DFT results

| formula | symmetry | system | theory | remark | result |
|---|---|---|---|---|---|
| 2H-Si0.5Ge0.5 | - | -2.4% (0001) biaxial strain, out-of-plane dimension fixed | PET-OMat-S (machine-learned potential) | - | strain-induced change in total energy 15.76 meV per atom; half-trace of the in-plane stress tensor (compression negative) -5.058 GPa |
| MnFePtPd | Cmmm | -2% biaxial strain in the (001) plane | SevenNet-0 (machine-learned potential) | doubtful: it relaxed to a cell whose proportions differ from the given one's by over 8% | strain-induced change in total energy 14.76 meV per atom; half-trace of the in-plane stress tensor (compression negative) -8.515 GPa |
| defect chalcopyrite ZnGa2S4 | - | +2% (001) biaxial strain, out-of-plane dimension fixed | PET-OMAD-S+D3(BJ) (machine-learned potential) | - | strain-induced change in total energy 5.202 meV per atom; half-trace of the in-plane stress tensor (compression negative) 2.021 GPa |
| Mg2AsI | R3m | uniaxial [11-20] strain of +1.5% | PBEsol | - | strain-induced change in total energy 0.751 meV per atom; axial stress under uniaxial loading (tensile positive) 0.517 GPa |
| SiO2 | Pna21 | uniaxial [001] strain of -3% | Tersoff (force field) | - | strain-induced change in total energy 4.046 meV per atom; axial stress under uniaxial loading (tensile positive) -2.675 GPa |
| Fe2CoPt3Ni2 | Pmm2 | [001]–[010] shear strain: +4.5% | MACE-MPA-0 (machine-learned potential) | - | strain-induced change in total energy 10.10 meV per atom; shear stress component 5.427 GPa |
| Cs2SiCl2F4 | I4/mmm | +1% biaxial strain in the (110) plane, other dimensions held | PET-MAD-S 1.6 (machine-learned potential) | - | strain-induced change in total energy 0.310 meV per atom; half-trace of the in-plane stress tensor (compression negative) 0.224 GPa |
| Hf5Ge3 | P63/mcm | (10-10)-plane biaxial strain: -0.5% | PET-OMat-S (machine-learned potential) | - | strain-induced change in total energy 0.716 meV per atom; half-trace of the in-plane stress tensor (compression negative) -1.175 GPa |
| delta-MoN | P63mc | -3% uniaxial strain along [0001], other dimensions held | r²SCAN | - | strain-induced change in total energy 22.69 meV per atom; axial stress under uniaxial loading (tensile positive) -24.17 GPa |
| InGaO3 | R32 | -2.25% biaxial strain in the (10-10) plane | CHGNet 0.3.0 (machine-learned potential) | - | strain-induced change in total energy 7.323 meV per atom; half-trace of the in-plane stress tensor (compression negative) -4.628 GPa |
| RuCo2Ni2Si10 | R3m | (0001)-plane biaxial strain: +1.2% | PET-OMat-S (machine-learned potential) | - | strain-induced change in total energy 2.264 meV per atom; half-trace of the in-plane stress tensor (compression negative) 2.218 GPa |
| Ti4CrC5 | R-3m | -1.5% (0001) biaxial strain, out-of-plane dimension fixed | MACE-MPA-0 (machine-learned potential) | - | strain-induced change in total energy 9.486 meV per atom; half-trace of the in-plane stress tensor (compression negative) -10.82 GPa |
| CaMnO2 | C2/m | (001)-plane biaxial strain: -0.8% | PET-OMat-S (machine-learned potential) | - | strain-induced change in total energy 1.246 meV per atom; half-trace of the in-plane stress tensor (compression negative) -2.009 GPa |
| Al2NP | P3m1 | -4.5% (0001) biaxial strain, out-of-plane dimension fixed | optB88-vdW | - | strain-induced change in total energy 55.75 meV per atom; half-trace of the in-plane stress tensor (compression negative) -14.12 GPa |
| ordered In0.5Al0.5N | P3m1 | +1.6% (0001) biaxial strain, out-of-plane dimension fixed | WC | - | strain-induced change in total energy 7.342 meV per atom; half-trace of the in-plane stress tensor (compression negative) 5.357 GPa |
| Sc3Al2N5 | R-3m | -3% biaxial strain in the (0001) plane | PBE | - | strain-induced change in total energy 32.34 meV per atom; half-trace of the in-plane stress tensor (compression negative) -17.69 GPa |